Computed values

elementary step CH2CC(O)O* + O* → CHCC(O)O* + OH* on Ir(100) by rev-vdW-DF2 => dTS(C-H), breaking bond 1.49 Å, hydrogen-oxygen distance in the activated complex (bond being formed) 1.12 Å, magnitude of the imaginary frequency at the transition state in the rigid-slab approximation 870 cm-1, net adsorbate charge at the transition state from Bader analysis -1.43 e, change in forward activation energy on including zero-point energy -0.14 eV
reaction MoH2(EtCp)2* → MoH2(cyclo[C(CHCH3)CHCHCHCH])(EtCp)* + H* on Mo(110) precovered with 9.1 O per nm², 1.75 nm² surface supercell by rev-vdW-DF2 => dTS(C-H), breaking bond 1.55 Å, magnitude of the imaginary frequency at the transition state in the rigid-slab approximation 763 cm-1, net adsorbate charge at the transition state from Bader analysis -1.05 e, change in forward activation energy on including zero-point energy -0.08 eV
the reaction CH3CH(CH3)OH* → CH3C(CH3)OH* + H* on Rh(111) precovered with 1.9 acac per nm², 1.57 nm² cell, acac: acetylacetonate by rev-vdW-DF2 (remark: the barrier may be too high, as the path starts above the reactants' lowest state) => dTS(C-H), breaking bond 1.56 Å, magnitude of the imaginary frequency at the transition state in the rigid-slab approximation 880 cm-1, net adsorbate charge at the transition state from Bader analysis 0.12 e, change in forward activation energy on including zero-point energy -0.18 eV
CH2CHCH* → CHCHCH* + H* on the Al-terminated NiAl(100) surface by rev-vdW-DF2 => dTS(C-H), breaking bond 1.64 Å, magnitude of the imaginary frequency at the transition state in the rigid-slab approximation 965 cm-1, net adsorbate charge at the transition state from Bader analysis -2.29 e, change in forward activation energy on including zero-point energy -0.15 eV